Simulation summary

Within PBEsol on r²SCAN+rVV10 geometries, a vacuum-separated ZrO2 (101) slab containing 6 cation planes and constructed from the tetragonal structure (space group P42/nmc) (indexed on a 3.6 × 3.6 × 5.2 Å cell, with 2 H2O taken up on each face, doped with 2 Gd for Zr and 1 O vacancy per 45 Å² cell, dopants in the second cation layer) (remark: the same calculation in r2SCAN+rVV10 missed its lab check; includes a lasting rearrangement of the host) is found to have a ΔE_seg with respect to the film centre (negative favours segregation) of -0.292 eV per Gd.
a free-standing (001) film of 6 cation layers cut from antipolar orthorhombic (Pbca) Hf0.5Zr0.5O2 (indexed on a 10.0 × 5.2 × 5.1 Å cell, Hf and Zr in alternate planes, bare, doped with 2 Gd for Hf and 1 O vacancy per 53 Å² cell, dopants in the second cation layer) was studied in PBEsol on r²SCAN+rVV10 geometries (remark: the same calculation in r2SCAN+rVV10 missed its lab check; includes a lasting rearrangement of the host; the doped film is only metastable with the dopants in the middle; includes a rearrangement of a face with the dopants in the middle), where its ΔE_seg with respect to the film centre (negative favours segregation) equals -0.648 eV per Gd.
Within PBEsol on r²SCAN+rVV10 geometries, the 6-cation-layer unsupported (101) slab of anatase TiO2 (space group I41/amd) (p(2×1), clean surfaces, 2 Gd on Ti sites plus 1 O vacancy per 39 Å², dopants one cation layer below the surface) (remark: the same calculation in r2SCAN+rVV10 missed its lab check) is found to have a ΔE_seg with respect to the film centre (negative favours segregation) of -0.181 eV per Gd.
Within r²SCAN+rVV10, a freestanding (-111)-oriented monoclinic HfO2 (P21/c) thin film with a thickness of 6 cation layers (2 H2O adsorbed per face, 2 Gd for Hf and 1 O vacancy per 44 Å² cell, dopants in the second cation layer) (remark: this method missed its lab check) is found to have a ΔE_seg with respect to the film centre (negative favours segregation) of -0.273 eV per Gd.